BaRb₄I₆ (02-21) surface in No. 167 / r²SCAN+rVV10 / surface energy: 0.22 J/m²
Mo₄UNa₄O₁₆ (301) surface in No. 88 / r2SCAN (remark: perhaps lowered by a distortion) / surface energy: 0.47 J/m²
NbTaHf (001) surface in No. 129, slab: large / RPBE / adsorption energy of O by RPBE: -2.477 eV
BeGd₂CaO₅ (100) surface in No. 33 / r2SCAN / surface energy: 1.46 J/m²
T1-phase NbNaO₃ in No. 63 / a search for hops corrected in HSE06 (with a learned potential, which alone relaxed some or all structures) (remark: here with no correction for the supercell's size) / migration barrier for O by vacancies in all three directions, by HSE06: 0.38 eV
Bi₃Ag in No. 44 / r²SCAN+D4 / theoretical band gap: 0.00 eV
Sr4Nb3O10 in P21/c / r²SCAN+rVV10 / net magnetic moment: 0.00 μB per atom
TaAg₃S₄ in No. 215 / r2SCAN / electronic permittivity by r2SCAN: 4.41